At the HSE06 level, the (110) surface of Pt2ZnSi2 (space group C2/m) (12.4 Å film) (remark: doubtful: it includes the strain energy of another functional's geometry) shows a surface energy per unit area of 1.37 J/m^2.
According to PBEsol, a neutral native arsenic interstitial in trigonal TlMnAsI6 (space group P312) (27-atom cell, μ_i = μ_i(pure element)) has a formation energy of 0.87 eV.
According to EV93, hafnium on the titanium site in corundum-type titanium(III) oxide (1 in every 16 substituted) (remark: doubtful: the average over energy may be far from the value at the Fermi level itself, and can even change the other way) has a DOS within ~0.4 eV of E_F of 0.584 states/eV per atom.
According to LDA, the (1 0 0) face of monoclinic La2AlSi (space group P2_1/m) (thickness t = 11.7 Å) (remark: doubtful: it includes the strain energy of another functional's geometry) has a surface energy per unit area of 1.19 J/m^2.